* surface reaction C₂H₄_ads → CH₂CH_ads + H_ads on Rh(111) with 4.0 × 10¹⁴ cm⁻² of preadsorbed CH, 1.01 nm² cell: rev-vdW-DF2 (remark: not checked against measurements) energy change of the surface reaction, each species adsorbed on its own -0.11 eV
* H loss from adsorbed Mo(NH₂)Br to give Mo(NH)Br* and H* on β-Mo₂N(001) with Mo/N termination: RPBE//rev-vdW-DF2 (remark: this method puts whole depositions too far uphill; the program warned about an electronic state) energy change of the surface reaction, each species adsorbed on its own 0.02 eV
* elementary reaction SiH₃CH₃* → CH₃* + SiH₃* on the Sc–Si termination of ScSi(010) (indices for a cell with c < a < b): r²SCAN+rVV10//rev-vdW-DF2 (remark: not checked against measurements; the program warned about an electronic state) energy change of the surface reaction, each species adsorbed on its own 0.03 eV
* reaction Ni(Cp)* → Ni* + (Cp)* on Al/Ni-terminated NiAl(110) precovered with 12.8 Al per nm², 0.94 nm² cell: RPBE//rev-vdW-DF2 (remark: this method puts whole depositions too far uphill; the surface itself rearranges) energy change of the surface reaction, each species adsorbed on its own -0.39 eV
* decomposition of surface-bound N₂O to surface-bound NO and nitrogen adatom on Cu(111): rev-vdW-DF2 (remark: not checked against measurements) energy change of the surface reaction, each species adsorbed on its own 0.86 eV
* surface reaction COH* → CO* + H* on the Ni-terminated δ-Ni₂Si(100) surface (axes b < a < c): optB88-vdW//rev-vdW-DF2 (remark: not checked against measurements) energy change of the surface reaction, each species adsorbed on its own -1.62 eV
* the reaction AlH2(N(CH3)2)* → AlH(N(CH3)2)* + H* on Al-terminated RuAl(100): rev-vdW-DF2 (remark: this method puts whole depositions too far uphill) energy change of the surface reaction, each species adsorbed on its own 0.51 eV
* the reaction (CH3)3CN* → CH3C(CH2)(CH3)N* + H* on Si-terminated tetragonal WSi2(112): rev-vdW-DF2 (remark: not checked against measurements) energy change of the surface reaction, each species adsorbed on its own -0.52 eV
* reaction cyclo[CH(Si)CHCHCHCH]* → (Cp)* + Si* on Si-terminated PtSi(011) (axes b < a < c): r²SCAN+rVV10//rev-vdW-DF2 (remark: not checked against measurements) energy change of the surface reaction, each species adsorbed on its own 0.17 eV
* a-HfO₂ slab with 6.7 surface OH per nm², reaction O-H* + SiMe3(NHSiMe3) → O-SiMe3* + SiMe3(NH2) (SiMe3(NHSiMe3) = hexamethyldisilazane), 1.19 nm² cell: HSE06-D3(BJ)//r²SCAN+rVV10 (remark: not checked against measurements; one patch of a glass that a learned potential made) reaction energy to the adsorbed products, relative to the separated reactants -1.78 eV, E(separated products) − E(separated reactants) -0.67 eV, desorption energy of the gaseous by-product 1.11 eV
* step Rh(CH₂CHCH₂)* + H* → Rh* + CH₃CHCH₂* on the Al/Rh-terminated RhAl(110) surface: r²SCAN+rVV10//rev-vdW-DF2 (remark: this method puts whole depositions too far uphill) energy change of the surface reaction, each species adsorbed on its own 0.50 eV
* CHCHCHCCH* → CHCHCCH* + CH* on the Ni/Si-terminated NiSi(010) surface (b < a < c): optB88-vdW//rev-vdW-DF2 (remark: not checked against measurements) energy change of the surface reaction, each species adsorbed on its own -0.28 eV
* NH(a) + O(a) → OH(a) + N(a) on Ru(101̄5): optB88-vdW//rev-vdW-DF2 (remark: not checked against measurements) energy change of the surface reaction, each species adsorbed on its own 0.11 eV
* decomposition of surface-bound HCOOH to surface-bound HCOO and hydrogen adatom on Mo(110): RPBE//rev-vdW-DF2 (remark: not checked against measurements) energy change of the surface reaction, each species adsorbed on its own -1.06 eV
* amorphous Si₄₀C₄₄H₆₀ (SiC:H, [H] = 42 at.%), reaction Si-H + H2O → Si-OH + H2 of one molecule with one Si-H bond, at one 1.49 Å bond picked for a low product, with the attacked Si bonded to 1 H and 3 C, and the leaving H to 1 Si: rev-vdW-DF2 on r²SCAN+rVV10 geometries (remark: the same calculation in r2SCAN+rVV10 missed its lab check on reaction energies; the glass is a bond-switching model) final-state energy relative to the free reactant molecule and pristine glass (by-product in the gas phase, negative if exoergic) -0.97 eV
* IrF₆(a) + SiH₃(a) → IrF₅(a) + SiH₃F(a) step at the silicon-terminated (011) plane of IrSi (indexed with b < a < c): r²SCAN+rVV10//rev-vdW-DF2 (remark: this method puts whole depositions too far uphill) energy change of the surface reaction, each species adsorbed on its own -0.93 eV
* alpha-cristobalite SiO₂ (101) surface, single silanol coverage 4.9 /nm², reaction O-Mo(NMe2)3* + H2O → O-Mo(NMe2)2(OH)* + HNMe2 (co-reactant's ligand exchange; following O-H* + Mo(NMe2)4 → O-Mo(NMe2)3* + HNMe2; the grafted Mo is bonded to one O of the surface), 1.63 nm² cell: RPBE//r²SCAN+rVV10 (remark: not checked against measurements; a structure isn't fully relaxed) overall reaction energy at the best site found, separated reactants to separated products -0.39 eV, reaction energy to the adsorbed product state, referenced to the separated reactants, before desorption -0.07 eV, desorption energy of the gaseous product -0.04 eV
* reaction Al(N(CH3)2)(CH3)* → Al(N(CH3)2)* + CH3* on Al/Sc-terminated Al3Sc(111): optB88-vdW//rev-vdW-DF2 (remark: this method puts whole depositions too far uphill) energy change of the surface reaction, each species adsorbed on its own 0.69 eV
* decomposition of surface-bound CHOH to surface-bound COH and hydrogen adatom on Co(0001): RPBE//rev-vdW-DF2 (remark: not checked against measurements) energy change of the surface reaction, each species adsorbed on its own -0.68 eV
* a-Ta₂O₅ slab with 4.7 surface OH per nm², reaction [C4H9O3P]H* + Ru(EtCp)2 → [C4H9O3P]Ru(EtCp)* + EtCpH (Ru(EtCp)2 = bis(ethylcyclopentadienyl)ruthenium) at a full inhibitor layer of butylphosphonic acid (bound by BuPO3H2 + OH* → PC4H10O3* + H2O; 4.7 per nm²), less one molecule per cell,, 1.27 nm² cell: optB88-vdW//r²SCAN+rVV10 (remark: not checked against measurements; one patch of a glass that a learned potential made; the reference layer relaxed to a lower form; the slab has a lower form) reaction energy to the adsorbed products, relative to the separated reactants -0.12 eV
* elementary step Rh(CO)₂* → Rh(CO)* + CO* on Si-terminated RhSi(011) in the MnP structure (b < a < c setting): RPBE//rev-vdW-DF2 (remark: this method puts whole depositions too far uphill) energy change of the surface reaction, each species adsorbed on its own 0.63 eV
* *H₂O + *I → *HI + *OH on Ni(111): rev-vdW-DF2 (remark: not checked against measurements) energy change of the surface reaction, each species adsorbed on its own 1.53 eV
* Si(100)-(2×1), with one H on each dimer atom, reaction Mo(PhEt)2 → Mo(PhEt)* + PhEt (with further changes of bonds; Mo(PhEt)2 = bis(ethylbenzene)molybdenum), 1.18 nm² cell: optB88-vdW//r²SCAN+rVV10 (remark: not checked against measurements; a structure isn't fully relaxed; other bonds change too) E(separated products) − E(separated reactants) -0.53 eV
* splitting of chemisorbed Ir(CH₂CCH₂) into a iridium adatom and adsorbed CH₂CCH₂ on Ir(211): r²SCAN+rVV10//rev-vdW-DF2 (remark: this method puts whole depositions too far uphill) energy change of the surface reaction, each species adsorbed on its own 0.12 eV
* CH₂* → CH* + H* on the Si-terminated NbSi₂(101̄2) surface: r²SCAN+rVV10//rev-vdW-DF2 (remark: not checked against measurements) energy change of the surface reaction, each species adsorbed on its own -0.18 eV
* reaction Al(iPr-amd)(CH3)* → Al(iPr-amd)* + CH3* on Al-terminated θ-CuAl2(001), iPr-amd: N,N'-diisopropylacetamidinate: rev-vdW-DF2 (remark: this method puts whole depositions too far uphill) energy change of the surface reaction, each species adsorbed on its own 0.19 eV
* a-Al₂O₃ slab with 7.2 surface OH per nm², reaction O-H* + TiCl4 → O-TiCl3* + HCl, 1.11 nm² cell: HSE06-D3(BJ)//r²SCAN+rVV10 (remark: not checked against measurements; one patch of a glass that a learned potential made; other bonds change too; the slab has a lower form) reaction energy to the adsorbed products, relative to the separated reactants -1.53 eV, E(separated products) − E(separated reactants) -1.07 eV, desorption energy of the gaseous by-product 0.45 eV
* reaction cyclo[CCCHCHCHCH]* → CHCHCHCCCH* on Si-terminated hexagonal MoSi2(10-11): r²SCAN+rVV10//rev-vdW-DF2 (remark: not checked against measurements) energy change of the surface reaction, each species adsorbed on its own 0.76 eV
* reaction Ni(Cp)* → Ni* + (Cp)* on Si-terminated NiSi2(111): optB88-vdW//rev-vdW-DF2 (remark: this method puts whole depositions too far uphill) energy change of the surface reaction, each species adsorbed on its own 0.23 eV
* hydroxylated monoclinic ZrO2(-111), with 4.5 bridging OH per nm², reaction [C4H11O3P]* + Ru(tmm)(CO)3 → [C4H11O3P]Ru(tmm)(CO)2* + CO (Ru(tmm)(CO)3 = tricarbonyl(trimethylenemethane)ruthenium) at a full inhibitor layer of butylphosphonic acid (bound by BuPO3H2 + OH* → PC4H10O3* + H2O; 4.5 per nm²), 1.33 nm² cell: HSE06-D3(BJ)//r²SCAN+rVV10 (remark: not checked against measurements; the reference layer relaxed to a lower form) reaction energy to the adsorbed products, relative to the separated reactants 1.49 eV
* AlN(101̄0), outermost Al atoms each bonded to one NH₂, outermost N atoms each bonded to one H, reaction N-H* + N-AlCl2* → (N)2AlCl* + HCl (later ligand exchange; following N-H* + AlCl3 → N-AlCl2* + HCl; the grafted Al is bonded to one N and two NH2 of the surface), 0.93 nm² cell: RPBE//r²SCAN+rVV10 (remark: not checked against measurements) ΔE_r at the best site identified, products at infinite separation 1.83 eV
* amorphous Si3N4 with 4.3 NH2 and 4.3 NH per nm², reaction N-H* + Ru(tmm)(CO)3 → N-Ru(CO)3(tmm·H)* (Ru(tmm)(CO)3 = tricarbonyl(trimethylenemethane)ruthenium) at a full inhibitor layer of butylamine (bound by BuNH2 → C4H11N*; 1.7 per nm²), 1.16 nm² cell: rev-vdW-DF2//r²SCAN+rVV10 (remark: not checked against measurements; its edge-sharing tetrahedra may be unusually reactive; one patch of a glass that a learned potential made; other bonds change too; the slab has a lower form) reaction energy to the adsorbed products, relative to the separated reactants -0.67 eV